Computed values

Calculations on the (100) surface of LiLaSb2 in P4/nmm, no. 129 (film thickness 6.5 Å) with DFT (PBEsol) yield a ⟨d_NN⟩ of 2.884 Å, a film thickness t from the outermost nuclear positions of 4.512 Å and a minimum interatomic distance of 2.624 Å.

Calculations on the (010) surface of cotunnite-type BaCl2 (film thickness 4.7 Å) with r2SCAN meta-GGA yield a ⟨d_NN⟩ of 3.045 Å, a film thickness t from the outermost nuclear positions of 3.065 Å and a minimum interatomic distance of 3.044 Å.

With DFT (PBE), we obtain for a film with its surfaces parallel to the (100) planes of NbMo (thickness ≈ 8 Å, W substituted for the outermost Mo) a ⟨d_NN⟩ of 2.682 Å, a thickness between the outermost atoms of 6.343 Å and a substituent–host nearest-neighbor distance in the film of 2.621 Å.

Calculations on the (11-20) surface of PbSb2O6 in P-31m (5.4 Å film) with DFT (PBE) yield a ⟨d_NN⟩ of 1.991 Å, a film thickness t from the outermost nuclear positions of 4.240 Å and a minimum interatomic distance of 1.872 Å.

Calculations on the (100) surface of NbAsP in C2/m (8.0 Å film) with DFT (PBE) yield a ⟨d_NN⟩ of 2.571 Å, a film thickness t from the outermost nuclear positions of 6.055 Å and a minimum interatomic distance of 2.454 Å.

With DFT (PBEsol), we obtain for the (001) surface of beta-GaAlO3 (film thickness 22.2 Å) a ⟨d_NN⟩ of 1.799 Å, a film thickness t from the outermost nuclear positions of 21.23 Å and a minimum interatomic distance of 1.739 Å.

With DFT (PBEsol), we obtain for the (100) surface of TiNbO4 in I-4m2, no. 119 (film thickness 3.9 Å) a ⟨d_NN⟩ of 1.869 Å, a film thickness t from the outermost nuclear positions of 2.317 Å and a minimum interatomic distance of 1.787 Å.

Calculations on the (001) surface of Fe2CoPt in Cmcm, no. 63 (film thickness 6.1 Å) with DFT (PBEsol) yield a ⟨d_NN⟩ of 2.449 Å, a film thickness t from the outermost nuclear positions of 4.252 Å and a minimum interatomic distance of 2.329 Å.

Calculations on a 2D sheet of Bi2Sb4Se6Te3 in C2/m, no. 12 (1-layer) with PBE+D3(BJ) yield a ⟨d_NN⟩ of 2.870 Å, a thickness between the outermost atoms of 7.330 Å, a lattice parameter along the a axis of 4.117 Å and a lattice constant b of 21.44 Å.

With DFT (PBEsol), we obtain for SnGe2N4 in P21/m, no. 11 a ⟨d_NN⟩ of 1.866 Å, a lattice parameter along the a axis of 8.269 Å, a lattice constant b of 3.190 Å, a c of 8.338 Å, a conventional-cell β of 119.0 deg and a mean separation ⟨d⟩ between tin and its 4 closest neighbors of 2.018 Å.

With PBE+D3(BJ), we obtain for a 2D sheet of PbSn3O4 in Pmm2, no. 25 (number of layers: 2) a ⟨d_NN⟩ of 2.230 Å, a thickness between the outermost atoms of 7.354 Å and an average interlayer distance d of 4.918 Å.

With DFT (PBE), we obtain for a film with its surfaces parallel to the (111) planes of Fe3Pt (thickness ≈ 9 Å, Mn substituted for the outermost Fe) a ⟨d_NN⟩ of 2.626 Å, a thickness between the outermost atoms of 6.695 Å and a substituent–host nearest-neighbor distance in the film of 2.644 Å.

With DFT (PBE), we obtain for the (010) surface of CuBiTeSe in Pmc21, no. 26 (film thickness 13.1 Å) a ⟨d_NN⟩ of 2.536 Å, a film thickness t from the outermost nuclear positions of 11.87 Å and a minimum interatomic distance of 2.392 Å.

With DFT (PBEsol), we obtain for the (11-20) surface of ordered Sc0.5Al0.5N in P3m1, no. 156 (film thickness 10.0 Å) a ⟨d_NN⟩ of 1.905 Å, a film thickness t from the outermost nuclear positions of 8.587 Å and a minimum interatomic distance of 1.811 Å.

With DFT (PBE), we obtain for the (0001) surface of trigonal Te in P3121, no. 152 (film thickness 9.9 Å) a ⟨d_NN⟩ of 2.817 Å, a film thickness t from the outermost nuclear positions of 7.118 Å and a minimum interatomic distance of 2.733 Å.

Calculations on the (010) surface of InSe in Pnnm, no. 58 (film thickness 16.6 Å) with DFT (PBEsol) yield a ⟨d_NN⟩ of 2.690 Å, a film thickness t from the outermost nuclear positions of 13.85 Å and a minimum interatomic distance of 2.651 Å.

With DFT (PBEsol), we obtain for the (10-10) surface of ScHfSi in P63/mmc, no. 194 (film thickness 16.1 Å) a ⟨d_NN⟩ of 2.748 Å, a film thickness t from the outermost nuclear positions of 15.29 Å and a minimum interatomic distance of 2.636 Å.

With DFT (PBEsol), we obtain for the (010) surface of HfZrPdPtSi2 in Pmc21, no. 26 (film thickness 22.6 Å) a ⟨d_NN⟩ of 2.548 Å, a film thickness t from the outermost nuclear positions of 21.24 Å and a minimum interatomic distance of 2.413 Å.

With DFT (PBE), we obtain for the (010) surface of ZrSiN2O in Cc, no. 9 (film thickness 8.6 Å) a ⟨d_NN⟩ of 1.723 Å, a film thickness t from the outermost nuclear positions of 7.610 Å and a minimum interatomic distance of 1.617 Å.

With DFT (PBEsol), we obtain for the (001) surface of rock-salt HfN in Fm-3m (6.8 Å film) a ⟨d_NN⟩ of 2.187 Å, a film thickness t from the outermost nuclear positions of 4.688 Å and a minimum interatomic distance of 2.116 Å.

Calculations on the (10-10) surface of ScInN2 in R-3m (4.7 Å film) with DFT (PBEsol) yield a ⟨d_NN⟩ of 2.093 Å, a film thickness t from the outermost nuclear positions of 4.873 Å and a minimum interatomic distance of 1.980 Å.

Calculations on a sheet of Cr2Se2Te in R3m (1 layer) with rev-vdW-DF2 yield a ⟨d_NN⟩ of 2.579 Å, a thickness between the outermost atoms of 6.106 Å and a lattice parameter along the a axis of 3.661 Å.

With DFT (PBEsol), we obtain for the (10-10) surface of wurtzite InSb (film thickness 12.0 Å) a ⟨d_NN⟩ of 2.798 Å, a film thickness t from the outermost nuclear positions of 9.941 Å and a minimum interatomic distance of 2.751 Å.

Calculations on the (100) surface of VO2(R) (film thickness 6.8 Å) with DFT (PBEsol) yield a ⟨d_NN⟩ of 1.825 Å, a film thickness t from the outermost nuclear positions of 6.474 Å and a minimum interatomic distance of 1.773 Å.